formula  functional  remark  result
I4̄2d ZnGeP₂(101) covered by P6₃/m Ba₄Ta₂O₉(0001)  r2SCAN+rVV10 with HSE06 band edges  -  barrier height for holes going from Ba₄Ta₂O₉ to ZnGeP₂ -1.29 eV; barrier height for electrons going from ZnGeP₂ to Ba₄Ta₂O₉ 2.44 eV
Pm3̄m LaPd₃(110) deposited on Pbcn V₂C(110)  r2SCAN+rVV10  -  work of separation per unit area 4.39 J/m2; minimum atom–atom distance between film and substrate 2.46 Å; contact potential across the interface 0.41 eV
Hf₅Ge₃ contact to Si(110)  r2SCAN with HSE06 band edges  -  Schottky barrier Φ_n 0.65 eV; Schottky barrier Φ_p 0.47 eV
P6₃/mmc C(0001) deposited on P3̄m1 Ti₂O(0001)  r2SCAN+rVV10  -  work of separation per unit area 2.18 J/m2; minimum atom–atom distance between film and substrate 2.20 Å; contact potential across the interface -0.40 eV
P6₃/mmc YCuO₂(112̄2) covered by P4₂/mnm MgH₂(110)  r2SCAN+rVV10 with HSE06 band edges  -  barrier height for holes going from MgH₂ to YCuO₂ -0.39 eV; barrier height for electrons going from YCuO₂ to MgH₂ 0.56 eV
1L-WSe₂ in contact with NbSe₂  r2SCAN+rVV10 with HSE06 band edges  this method failed a lab check: a barrier's change between two contacts, against spectra  Schottky barrier Φ_n 1.833 eV; Schottky barrier Φ_p -0.083 eV
Hf₅Si₃ contact to Ge(100)  r2SCAN  -  interface energy E_int 0.60 J/m2
P6₃mc BeO(112̄0) deposited on Im3̄m W(100)  r2SCAN+rVV10  an idealized interface; this method failed its lab check  relaxed-ion inverse interface capacitance -0.9 m²/F; EOT increase with ions allowed to relax -0.3 Å
R-3 CaMgC2O6(10-14) on P21/c La2SiO5(10-1)  r2SCAN+rVV10  -  work of separation per unit area 0.96 J/m2; minimum atom–atom distance between film and substrate 2.12 Å; interface dipole barrier 0.58 eV
a-B₀.₆Al₀.₄O₁.₅/GaN heterojunction  r2SCAN with hybrid band edges  a learned potential made the glass; this method failed a lab check: barrier for electrons  conduction band discontinuity (B₀.₆Al₀.₄O₁.₅ relative to GaN) 4.18 eV
Pmmn Cu₃Sn(001) deposited on P4/nmm ThOTe(001)  r2SCAN+rVV10  this method failed a lab check: work of separation  work of separation per unit area 0.39 J/m2
Sn(100)–ZnF₂(100) interface  r2SCAN+rVV10  -  interface spacing 2.89 Å
a-Be₀.₅Lu₀.₅O₀.₇₆N₀.₃₃/Si heterojunction  r2SCAN  a learned potential made the glass; this method failed its lab check  density ρ of the insulating film 7.505 g cm⁻³; optical dielectric constant of the insulator 4.058
Sb(0001) on NiSi(011) (MnP structure)  r2SCAN+rVV10  -  interface separation energy 1.14 J/m2; work of adhesion (capped at twice the metal surface energy) 0.60 J/m2; angle of contact 0 degrees; interface spacing 1.83 Å
SrZrO₃/Ba₀.₅Sr₀.₅Zr₀.₅Sn₀.₅O₃ (substrate: SrZrO₃(001))  a dielectric-dependent hybrid+SOC  this method failed a lab check: barrier for electrons  barrier height for electrons going from SrZrO₃ to Ba₀.₅Sr₀.₅Zr₀.₅Sn₀.₅O₃ 0.624 eV
P6₃/mmc C(0001) deposited on P2₁/m MoTe₂(001)  r2SCAN+rVV10  -  work of separation per unit area 0.32 J/m2; minimum atom–atom distance between film and substrate 3.54 Å; contact potential across the interface -0.47 eV